adlayer of tmm on Ru(10-15), 1.35 nm² cell, tmm: trimethylenemethane / rev-vdW-DF2 / mean formation energy per adsorbate (0.7 per nm², against CH4(g) and H2(g)) 1.90 eV / mean formation energy per adsorbate (1.5 per nm², against CH4(g) and H2(g)) 1.98 eV / mean formation energy per adsorbate (3.0 per nm², against CH4(g) and H2(g)) 2.19 eV / mean formation energy per adsorbate (3.7 per nm², against CH4(g) and H2(g)) 2.58 eV
an adlayer of N(CH3)2 on Mo(321), 1.11 nm² cell / rev-vdW-DF2 (remark: a forced packing, past saturation) / mean formation energy per adsorbate (7.2 per nm², against CH4(g), NH3(g) and H2(g)) 1.53 eV / mean formation energy per adsorbate (8.1 per nm², against CH4(g), NH3(g) and H2(g)) 2.07 eV
layer of C adatoms on the (111) surface of NiSi with mixed Ni-Si termination, slab cell with a surface area of 1.16 nm² / RPBE//rev-vdW-DF2 (remark: not checked against measurements; the surface itself rearranges) / mean formation energy per adsorbate (6.9 per nm², against CH4(g) and H2(g)) 2.37 eV / mean formation energy per adsorbate (8.6 per nm², against CH4(g) and H2(g)) 2.43 eV / mean formation energy per adsorbate (9.5 per nm², against CH4(g) and H2(g)) 2.52 eV / mean formation energy per adsorbate (10.4 per nm², against CH4(g) and H2(g)) 2.58 eV
H/MoSi2(110) (atomic adlayer, tetragonal substrate, Mo/Si termination), slab cell with a surface area of 1.25 nm² / r²SCAN+rVV10//rev-vdW-DF2 (remark: not checked against measurements) / mean formation energy per adsorbate (22.4 per nm², against H2(g)) -0.14 eV / mean formation energy per adsorbate (24.0 per nm², against H2(g)) -0.05 eV
an adlayer of Cp on W(110), 1.78 nm² cell / RPBE//rev-vdW-DF2 (remark: not checked against measurements; a forced packing, past saturation) / mean formation energy per adsorbate (4.5 per nm², against CH4(g) and H2(g)) 6.62 eV
an adlayer of atomic F on Ru/Si-terminated CsCl-type RuSi(110), 0.97 nm² cell / rev-vdW-DF2 (remark: not checked against measurements; the surface itself rearranges) / mean formation energy per adsorbate (12.3 per nm², against F2(g)) -3.28 eV
C5H5 overlayer on Si-terminated NbSi2(10-12), slab cell with a surface area of 1.53 nm² / RPBE//rev-vdW-DF2 (remark: not checked against measurements; the surface itself rearranges) / mean formation energy per adsorbate (5.2 per nm², against CH4(g) and H2(g)) 7.61 eV / mean formation energy per adsorbate (5.9 per nm², against CH4(g) and H2(g)) 7.90 eV
layer of O adatoms on the Si-terminated (111) surface of NiSi2, slab cell with a surface area of 1.15 nm² / r²SCAN+rVV10//rev-vdW-DF2 (remark: not checked against measurements; the surface itself rearranges; lies above a mixture of thinner and denser layers in rev-vdW-DF2; may be far too high, as forms that rebuild the surface were set aside) / mean formation energy per adsorbate (10.4 per nm², against O2(g)) -2.93 eV
an adlayer of atomic B on Cu(111), 0.9 nm² cell / optB88-vdW//rev-vdW-DF2 (remark: lies above a mixture of thinner and denser layers in rev-vdW-DF2) / mean formation energy per adsorbate (17.7 per nm², against BH3(g) and H2(g)) -0.59 eV / mean formation energy per adsorbate (22.2 per nm², against BH3(g) and H2(g)) -0.63 eV
adlayer of NH on the Al termination of Al3Ta(110), slab cell with a surface area of 1.4 nm² / optB88-vdW//rev-vdW-DF2 (remark: not checked against measurements; lies above a mixture of thinner and denser layers in rev-vdW-DF2) / mean formation energy per adsorbate (6.5 per nm², against NH3(g) and H2(g)) -0.77 eV
atomic P adsorbed on Si-terminated RhSi(011) (MnP structure type, axes b < a < c), slab cell with a surface area of 1.58 nm² / RPBE//rev-vdW-DF2 (remark: not checked against measurements; lies above a mixture of thinner and denser layers in rev-vdW-DF2) / mean formation energy per adsorbate (5.1 per nm², against PH3(g) and H2(g)) -0.39 eV
an adlayer of iPr-amd on Ni(111), 1.32 nm² cell, iPr-amd: N,N'-diisopropylacetamidinate / RPBE//rev-vdW-DF2 (remark: not checked against measurements) / mean formation energy per adsorbate (0.8 per nm², against CH4(g), NH3(g) and H2(g)) 9.07 eV / mean formation energy per adsorbate (1.5 per nm², against CH4(g), NH3(g) and H2(g)) 9.19 eV / mean formation energy per adsorbate (2.3 per nm², against CH4(g), NH3(g) and H2(g)) 10.72 eV